First-principles data

hydroxylated wurtzite ZnO(0001) (5.6 bridging OH nm⁻²) after Br substitution of 1.8 OH nm⁻², 1.08 nm² cell
functional: r2SCAN+rVV10
remark: a rebuilt layer, which a real surface needn't reach; from a provisional projection; the polar slab has an unscreened field
Br-Zn ICOHP (avg.), added Br attached to 2 Zn: -1.20 eV
ICOBI-derived mean bond order of Br–Zn bonds formed by added Br having 2 Zn in the first coordination shell: 0.21